CoMn3 [I4/mmm] by r2SCAN meta-GGA (remark: metallic, and in good metals electrons carry most of the heat) → Pugh's ductility index (B/G) 1.39, P-wave velocity VP 5.36 km/s, transverse speed of sound 3.25 km/s, Debye sound velocity vD 3.59 km/s, θD 455 K, κ_min 1.2 W m-1 K-1
VNa2Br4 [Cmmm] by r2SCAN+U+rVV10 → DOS effective mass md* of the conduction band 1.6 mₑ, conduction-band effective DOS at 300 K 5.2e+19 per cm³, separation between the lowest conduction band and the next one of the same spin 0.21 eV, ΔE from CBM to opposite-spin CBM 0.74 eV, effective hole mass 4.3 mₑ, m*_DOS,h 2.4 mₑ
HfMnK2Se4 [P2/m] by r2SCAN+rVV10 → net magnetic moment μ 0.00 Bohr magnetons per atom
C11H11ClN2O2S [P-1] by r2SCAN+rVV10 → elastic tensor component C44 5.7 GPa, elastic tensor component C55 2.6 GPa, elastic tensor component C66 8.8 GPa, elastic tensor component C14 -1.8 GPa, elastic tensor component C15 -1.5 GPa, elastic tensor component C16 1.1 GPa
Re6La4O19 [I23] by r2SCAN meta-GGA → bulk modulus K 134 GPa
Sc2GeO5 [C2/c] by r2SCAN meta-GGA → B 125 GPa
GaAgK2F6 [Fm-3m] by r2SCAN shifted to the HSE06 gap → n∞ 1.48, electronic contribution to the dielectric constant 2.18, RI at 589 nm 1.49, V-number 71, photon energy at which the direct absorption coefficient reaches 1 μm⁻¹ 5.23 eV, calculated absorption edge offset above Eg 0.95 eV
Ga2Te3 [P21/c] by r2SCAN+rVV10 → bulk modulus K 19 GPa